{"formula": "HgCu₂GeS₃Te", "sg": "#8", "xc": "mBEEF", "calculated widest gap near the Fermi level [eV]": 0.217, "calculated gap between filled and empty levels [eV]": 0.217}
{"formula": "V₂S₃", "sg": "#167", "xc": "GGA-PBEsol", "volume [Å³ per atom]": 15.0}
{"formula": "In3N2As", "sg": "P3m1", "case": "P substituting for N (site 1 of 2), 1 in 8", "xc": "GGA-PBEsol", "density of states within about 0.4 eV of the Fermi level [states/eV per atom]": 0.151}
{"formula": "CuNiTe", "case": "(001) thin film, ~12 Å thick, indexed on the ordered crystal's axes, outermost Cu replaced by Mn", "xc": "HSE", "calculated band gap [eV]": 0.00}
{"formula": "ZnSe", "sg": "R3m", "case": "(11-20) surface, 4.0 Å film", "xc": "HISS", "ionization energy [eV]": 6.85, "experimental value": "ZnSe (F-43m): ionisation energy = 6.82 eV (vacuum-cleaved surface)"}
{"formula": "CdBaSbBr", "sg": "#12", "xc": "PET-MAD-S 1.6 (machine-learned potential)", "remark": "doubtful", "volume [Å³ per atom]": 35.0}
{"formula": "CdAg₃RbC₆N₆", "sg": "#149", "case": "neutral N vacancy (VN), supercell of 34 atoms", "xc": "GGA-PBEsol", "mean outward shift of the defect site's first shell of neighbours [Å]": -0.234, "largest shift of a host atom [Å]": 1.282}
{"formula": "Au₂ScYGe₂", "sg": "#156", "case": "(112̄0) facet, d_slab = 8.7 Å", "xc": "rev-vdW-DF2", "density of states within about 0.2 eV of the Fermi level [states/eV per atom]": 0.311}
{"formula": "Ga4P2NSb", "sg": "Cm", "xc": "r²SCAN", "volume [Å³ per atom]": 19.9}
{"formula": "CoNbGe2", "sg": "P4/nmm", "case": "(100) surface, 9.2 Å film", "xc": "HSE", "work function [eV]": 4.46}
{"formula": "MnBaP₂Se₈", "sg": "#147", "case": "(101̄0) facet, d_slab = 5.3 Å", "xc": "r²SCAN", "remark": "doubtful", "magnetic moment [μB per atom]": 0.33}
{"formula": "SnTe₂", "sg": "#164", "case": "(101̄0) facet, d_slab = 11.1 Å", "xc": "optPBE-vdW", "work function [eV]": 4.76}
{"formula": "HfGa₂CdO₆", "sg": "#164", "case": "(112̄0) facet, d_slab = 3.4 Å", "xc": "HSE", "ionization energy [eV]": 7.60}
{"formula": "Ga₂NbTa₂", "sg": "#127", "xc": "DFT-LDA", "density of states within about 0.4 eV of the Fermi level [states/eV per atom]": 0.381}
{"formula": "Sn₄WTi₁₅C₈P₄", "sg": "#156", "xc": "MS0", "density of states within about 0.4 eV of the Fermi level [states/eV per atom]": 0.357}
{"formula": "InPt₃", "sg": "#139", "case": "(100) facet, d_slab = 6.1 Å", "xc": "r²SCAN", "mean distance to the nearest neighbour [Å]": 2.757, "distance between the film's outermost nuclei [Å]": 4.354, "shortest distance between two atoms [Å]": 2.698}
{"formula": "La6ZnGa5", "sg": "Immm", "xc": "HSE", "density of states within about 0.4 eV of the Fermi level [states/eV per atom]": 0.522}
{"formula": "Pd₂Ca₂Sr", "sg": "#127", "case": "Pt-on-Pd substitution (PtPd), 1 of 12 replaced", "xc": "HSE", "substitution energy [eV]": -0.47}
{"formula": "Bi₂Si₂O₇", "sg": "#12", "xc": "SevenNet-0+D3(BJ) (machine-learned potential)", "remark": "without LO-TO splitting", "highest zone-center phonon [cm⁻¹]": 1011}
{"formula": "BeO", "sg": "P63/m", "case": "(0001) surface, 4.1 Å film", "xc": "HSE", "calculated band gap [eV]": 6.96, "experimental value": "bulk BeO (P63mc): band gap = 10.6 eV"}
{"formula": "MoReS4", "sg": "Pmmn", "xc": "r2SCAN+D3(BJ)", "formation energy [eV per atom]": -0.74}
{"formula": "In₄S₂Se₃Te", "case": "neutral Te on the S site (TeS) (site 1 of 2) in a sheet, supercell of 20 atoms", "xc": "HISS+SOC", "remark": "doubtful", "ionization energy [eV]": 6.24}
{"formula": "AlSc₄YN₆", "sg": "#12", "case": "(100) facet, d_slab = 14.2 Å", "xc": "r2SCAN+D3(BJ)", "remark": "doubtful: the cell's symmetry or starting geometry may have kept it from a lower structure", "calculated band gap [eV]": 0.25}
{"formula": "Al₃NiCu", "sg": "#63", "xc": "MACE-MPA-0 (machine-learned potential)", "remark": "doubtful: the cell and its end members may not have kept one structure", "energy of mixing from Ni2Al3 and Cu2Al3 in the I4/mmm structure [meV/atom]": -0.893}